- near-interface N dangling bond back-bonded to two Si for Si3N4 on Si(111), 0.8 Å into the a-Si3N4 from interface 1: HISS (remark: one site in one model; the glass itself may hold the carrier; the same calculation in HSE06 missed its lab check) E(0/-1) − EV, with EV of Si 0.29 eV
- O vacancy near the interface of HfO2 on SiO2 on Si(110), in SiO2 (amorphous), 2.5 Å away from its boundary with the upper (110) side of the Si slab, interface no. 1, site with 2-fold silicon coordination: TASK (remark: one site in one model; a metastable level in HSE06; not converged with the cell's size; the same calculation in HSE06 missed its lab check) E(+2/+1) − EV, with EV of Si 0.84 eV
- O vacancy near the interface of Hf0.5Zr0.5O2 on SiO2 on Si(001), 0.1 Å into the amorphous Hf0.5Zr0.5O2 from interface 3, the second interface of SiO2 with Hf0.5Zr0.5O2, at a site bonded to 1 Si + 1 Zr: TASK (remark: one site in one model; one charge is only metastable; a lower structure may be missing; the same calculation in HSE06 missed its lab check) E(+2/0) − EV, with EV of Si -0.26 eV
- regular silicon-silicon bond with extra chlorine close to the interface between SiO2 and Si(001) (model 2), 1.9 Å from interface 1 on the Si side: HISS (remark: one site in one model; a metastable level in HSE06; the defect moves or rebonds away from this site; includes a wider rearrangement of the stack; a lower state of another sort isn't counted; the same calculation in HSE06 missed its lab check) E(+1/0) − EV, with EV of Si 0.94 eV
- oxygen vacancy near the HfO2/Si(001) interface, defect 2.7 Å deep in amorphous HfO2 from its interface (no. 1) with the top surface of (001)-oriented Si, at a site bound to 3 Hf: hybrid DFT (HSE06) (remark: one site in one model; one charge is only metastable; a nearby site is lower; a lower state of another sort isn't counted; not converged with the cell's size; a lower structure may be missing; this method missed its lab check) E(+2/+1) − EV, with EV of Si 1.63 eV, EC − Et (+2/+1, Si) -0.50 eV, E(+2/+1) − EV, with EV of amorphous HfO2 3.89 eV, EC − Et (+2/+1, a-HfO2) 1.66 eV, E(+2/0) − EV, with EV of Si 1.46 eV, EC − Et (+2/0, Si) -0.33 eV
- nitrogen vacancy near the Si4O5N2/Si(001) interface, within a-Si4O5N2, 1.0 Å beyond interface 2, first shell of 3 Si: DFT (r2SCAN) (remark: one site in one model; one charge is only metastable; the defect moves or rebonds away from this site; the same calculation in HSE06 missed its lab check) E(0/-1) − EV, with EV of Si 0.99 eV
- nitrogen vacancy near the Si2N2O/Si(001) interface, 0.4 Å on the Si side of interface 2, site bonded to 3 Si atoms: hybrid DFT (HSE06) (remark: one site in one model; one charge is only metastable; this method missed its lab check) E(+1/0) − EV, with EV of Si 1.43 eV, EC − Et (+1/0, Si) -0.31 eV, E(+1/0) − EV, with EV of amorphous Si2N2O 3.21 eV, EC − Et (+1/0, a-Si2N2O) 1.80 eV, E(+1/-1) − EV, with EV of Si 1.24 eV, EC − Et (+1/-1, Si) -0.11 eV
- O vacancy near the Al2O3-on-Si(001) interface after F addition to the defect, 0.2 Å into the amorphous Al2O3 from interface 1, the upper (001) face of Si against Al2O3: hybrid DFT (HSE06) (remark: one site in one model; a metastable level; this method missed its lab check) E(+1/0) − EV, with EV of Si 1.08 eV, E(0/-1) − EV, with EV of Si 0.39 eV